Simulation summary

DD-PBE0 on HSE06 geometries run on c-indium oxide, Sn_In-C_O associate, charge 0, spin 1/2, on the In site with 6 O at a mean 2.18 Å, about C1 symmetry, nucleus: In with 1 C at 2.15 Å and 5 O at 2.19 to 2.29 Å, 2.15 Å from the atom with the most spin (remark: the isotropic part lacks core polarization) finished: Fermi contact hyperfine parameter a of ¹¹⁵In = -151 MHz, anisotropic ¹¹⁵In hyperfine interaction constant b (A∥ = a + 2b) = 6.47 MHz
r²SCAN run on 4H-silicon carbide, Ti_Si-F_C associate, 4H polytype, charge +3, on the C site with 4 Si at 1.88 to 1.90 Å and the Si site with 4 C at 1.88 to 1.89 Å, atom: F with 3 Si at 1.92 to 2.36 Å and 1 Ti at 2.02 Å, part of the defect finished: net Bader charge on F in the ground state = -0.89 e
r2SCAN+rVV10//rev-vdW-DF2 run on solid Mg2(C9H20NSi)4 (C9H20NSi has SMILES C[Si](C)(C)[N-]C1CCCCC1), molecular crystal, space group P-1, 1 formula unit per primitive cell (remark: the same calculation in rev-vdW-DF2 missed its lab check on differences between like compounds; melting and decomposition are ignored; a very soft mode may overstate the entropy and pressure) finished: log10(p_vap/Pa) at 25 °C = -14.7, log10(p_vap/Pa) at 225 °C = -0.2, log10(p_vap/Pa) at 275 °C = 1.8, log10(p_vap/Pa) at 325 °C = 3.4, T_sub at a vapor pressure of 1 Torr = 558 K
LAK on r2SCAN geometries run on amorphous gallium zinc oxide with an atomic Ga:Zn ratio of 5:1, O atom (neighbours Ga at 1.79 Å (which has 3 O), Ga at 2.02 Å (5 O), Ga at 2.16 Å (5 O); 3.0 Å from the defect) at an O vacancy (charge +1; the missing O was bonded to 3 Ga; nearest metals Ga at 1.5 Å, Ga at 1.7 Å, Ga at 3.0 Å, Ga at 3.2 Å and Ga at 3.6 Å) (remark: a learned potential made the glass; this form is never the stable one in HSE06) finished: l = 0 component of the spin population in the atom's PAW augmentation sphere = 0.004 electrons, p spin population ρ_p inside the atom's PAW sphere = 0.078 electrons
r²SCAN run on ditantalum silicide (Ta₂Si) (I4/mcm, #140), free-standing 0.48 nm diameter [110] nanowire, 10 atoms per repeat, as Ta6Si4 (remark: magnetic here, unlike the bulk, perhaps spuriously) finished: average change in bond distances from the unrelaxed bulk cut to the optimized geometry = -2.1 %, maximum internuclear distance across the wire = 4.0 angstrom
HSE run on V_N–2F complex near the interface of SiO₂ on the polar GaN faces, 1.3 Å into the GaN from interface 1, the Ga face, (0001), of GaN against SiO2 (remark: one site in one model; a metastable level; this method missed its lab check) finished: defect transition level (+1/0) above E_V of GaN = 3.17 eV, defect transition level (0/-1) above E_V of GaN = 2.42 eV
r²SCAN run on amorphous In-Ga-Zn-O (In:Ga:Zn = 2:1:2), Zn atom (bonded to 4 O; 3.26 Å from the defect) at interstitial H (charge +1; as a hydroxyl; nearest metals Zn at 2.5 Å, In at 2.6 Å, In at 2.7 Å, Zn at 2.9 Å and In at 3.1 Å) (remark: such values missed their lab check; a learned potential made the glass) finished: ⁶⁷Zn quadrupole coupling constant (C_Q) = -25.2 MHz, electric field gradient asymmetry parameter = 0.27
r2SCAN molecular dynamics run on initially bare Mo(110), then modified (added Cl: 1.2 per nm²), recoil ejection of Cl from the surface, kick along the outward normal to the Cl atom, which has 3 Cl-Mo bonds to the surface and is outermost, 0.84 nm² cell at 0 K, one trajectory after a recoil of 4.639 eV finished: perpendicular kinetic energy E_⊥ of Cl at 10.36 fs = 4.01 eV, perpendicular kinetic energy E_⊥ of Cl at 22.64 fs = 2.95 eV, perpendicular kinetic energy E_⊥ of Cl at 37.2 fs = 2.03 eV, perpendicular kinetic energy E_⊥ of Cl at 51.69 fs = 1.45 eV, perpendicular kinetic energy E_⊥ of Cl at 72.54 fs = 1.00 eV, perpendicular kinetic energy E_⊥ of Cl at 97.24 fs = 0.74 eV
LDA on r2SCAN+rVV10 geometries run on shorted capacitor of polar (Pca21) ZrO2 (001) on Ti-ended TiN(111) and under Mo(110), 8 cation planes thick, rock-salt TiN and bcc Mo strained to fit the film, abrupt single-domain model, polarization counted from cubic fluorite, polarized toward the top interface (remark: not checked against measurements) finished: normal component of the electric field within the film (negative if directed against the polarisation) = 3.0 MV/cm
RPBE run on B-decorated Σ17 (410)[001] symmetric tilt GB in face-centred cubic Cu, 1.26 solute atoms per nm² (remark: the same calculation in r2SCAN missed its lab check) finished: segregation energy at the most stable site, relative to the most stable site in bulk Cu (negative = bound) = -1.23 eV
PBEsol (partly with r2SCAN force constants) + T-matrix and Boltzmann transport run on m-zirconia, Feᵢ, charge +3, 3 unpaired electrons, no free-carrier scattering, 1e20 defects/cm³, axes a < b < c (remark: the same calculation in r2SCAN missed its lab check on dopants that give free carriers; the defect's scattering is probably a little low; leaves out scattering by the defect's spin or reorientation; the host's anharmonic force constants fit less well than usual) finished: lattice thermal conductivity along the a axis at 300 K = 8.56 W/m·K, lattice contribution to the thermal conductivity along [010] at 300 K = 9.96 W/m·K, κ_lat normal to the ab plane at 300 K = 7.62 W/m·K
binary-encounter-Bethe (BEB) theory on Hartree-Fock orbitals with an ωB97M-V threshold run on gaseous ClO2F, name: fluorodioxochlorine (remark: this method missed its lab check) finished: σ_max (total electron-impact ionization) = 5.69 Å²
r2SCAN on r2SCAN+rVV10 geometries run on free-standing (101) slab of polar orthorhombic (Pca21) Hf₀.₅Zr₀.₅O₂ with 4 cation layers, polar axis c, Hf and Zr in alternate planes, with 1 × (OH⁻ added on the positive face and H⁺ added on the negative face) per 37 Å² cell (remark: not checked against measurements; the bare film is only metastable) finished: reaction energy ΔE per +/− charge pair deposited on the surfaces of the adsorbate-free slab, with H₂O as reactant (negative if downhill) = -2.807 eV
LAK on r2SCAN geometries run on amorphous indium gallium oxide with an atomic In:Ga ratio of 1:2, O atom (bonded to 1 In and 3 Ga; 3.07 Å from the defect) at an O vacancy (charge 0; the missing O was bonded to 3 Ga; nearest metals Ga at 1.5 Å, Ga at 1.5 Å, Ga at 2.4 Å, Ga at 3.0 Å and Ga at 3.0 Å) (remark: such values missed their lab check; a learned potential made the glass) finished: ¹⁷O QCC (C_Q) = 2.87 MHz
HSE run on alpha-Al2O3 (R-3c), Si on Al's site next to Zr on Al's site, charge -1, spin 1/2, about C1 symmetry, nucleus: Si with 3 O at 1.74 to 1.76 Å, part of the defect, 2.5 Å from the atom with the most spin (remark: this charge is never the stable one) finished: integrated spin magnetization in the atom's Voronoi volume = 0.015 electrons, local s-channel spin population (PAW-sphere projection) = -0.009 electrons, p contribution to the site's PAW-sphere spin magnetisation = 0.001 electrons, atomic d spin population ρ_d (PAW sphere) = 0.004 electrons
harmonic transition-state theory on optB88-vdW//rev-vdW-DF2 run on the reaction SiHCl3* → SiCl3* + H* on Si-terminated tetragonal MoSi2(112) precovered with 1.8 C6H6 per nm², 1.65 nm² cell (remark: the same calculation in rev-vdW-DF2 missed its lab check on clean surfaces' barriers; only an estimate, as no saddle converged; may be too fast, as any rise to the separated fragments isn't counted) finished: log10 of the rate constant of the forward reaction in s⁻¹ at 200 °C = 6.9, log10 of the rate constant of the forward reaction in s⁻¹ at 300 °C = 7.8, log10 of the rate constant of the forward reaction in s⁻¹ at 400 °C = 8.4
HSE06 ΔSCF on r2SCAN+rVV10 geometries run on α-cristobalite SiO₂(101) surface with 4.9 single silanol groups per nm², O atom (in C4H13N2OV; bonded to H and V; accepting 2 H bonds from O) of the adsorbed product of the step O-V(NMe2)3* + H2O → O-V(NMe2)2(OH)* + HNMe2 (earlier: V(NMe2)4 binds at O-H and loses NMe2 as HNMe2), coverage 0.61 per nm² (remark: not checked against measurements; the product may have lower forms) finished: ΔBE(O 1s) vs. gas-phase H₂O (reference O bonded to 2 H) = -2.08 eV
r²SCAN run on amorphous indium gallium oxide with an atomic In:Ga ratio of 1:1, Ga atom (bonded to 4 O; 3.99 Å from the defect) at interstitial H (charge -1; as H on metal; nearest metals In at 1.8 Å, In at 2.0 Å, Ga at 3.1 Å, Ga at 3.5 Å and Ga at 3.7 Å) (remark: not checked against measurements; a learned potential made the glass; usually not the lowest form at this charge; without the cell's charged background, about 0.2 eV higher per unit of positive charge; with the core hole its sign may differ) finished: initial-state chemical shift of the Ga 1s binding energy from its mean in the defect-free film = 0.01 eV, initial-state gallium 1s core-electron binding energy minus that of the same atom without the defect = -0.01 eV
PW6B95-D3(BJ)//ωB97X-D3(BJ) run on reactant complex (RC) for the abstraction SiH₃N(CH₃)₂(g) + Br(g) → SiH₃N(CH₂)(CH₃)(g) + HBr(g), doublet (remark: not checked against measurements) finished: enthalpy minus the summed enthalpies of the isolated reactants, all at 298 K = -61.6 kJ/mol
r2SCAN + transition-state theory with r2SCAN vibrations run on Al₃Ir (P6₃/mmc, #194), v_Ir (remark: this method missed its lab check on diffusion in compounds; its lowest form is Al vacancy plus Al on Ir's site; a lower path may exist; may depend on the cell's size; may not be converged with the cell's size; uses lower magnetic states in which it wasn't relaxed; the crystal distorts easily, so it may depend on the cell) finished: log10 of the defect diffusivity in the basal plane in cm²/s at 300 °C = -30.7
HSE run on oxygen vacancy near the Al₂SiO₅/GaN(0001) interface, 1.1 Å into the amorphous Al2SiO5 from interface 2, the N face, (000-1), of GaN against Al2SiO5 (remark: one site in one model; a lower structure may be missing; this method missed its lab check) finished: defect transition level (+2/0) above E_V of GaN = 2.45 eV
r²SCAN run on oxygen diffusion along the (202̄1)[12̄10] symmetric tilt grain boundary in hexagonal close-packed ruthenium (remark: this method missed its lab check) finished: energy of substitutional O relative to the lowest-energy O configuration there = 0.19 eV, relative energy of interstitial O, referenced to the most stable O state there = 0.00 eV
HSE06 on r2SCAN+rVV10 geometries run on a bilayer of HfSSe (S-Hf-Se from the bottom) on GaSe in AbbA BaC stacking, sites lettered from the bottom, anions in capitals, strained to a common lattice (remark: not checked against measurements) finished: VBM relative to the vacuum level above (at 0.17 of the way from Γ to K) = -6.334 eV, layer 1 character of the valence-band maximum (bottom layer = 1) = 88 %, layer 2 character of the valence-band maximum (bottom layer = 1) = 12 %, E_CBM(M) − E_vac (top side) = -4.826 eV, fraction of the CBM state localized on layer 1 from the bottom = 1 %, fraction of the CBM state localized on layer 2 from the bottom = 99 %
rev-vdW-DF2 run on the reaction SiH3N(CH3)2* → N(CH3)2* + SiH3* on Si-terminated tetragonal WSi2(112) precovered with 12.9 O per nm², 1.24 nm² cell (remark: this method missed its lab check on clean surfaces' barriers; the surface itself rearranges; may include a further rebuilding of the surface; it binds differently on the clean surface) finished: transition-state energy relative to that on the clean surface, both referenced to the gas phase = 1.02 eV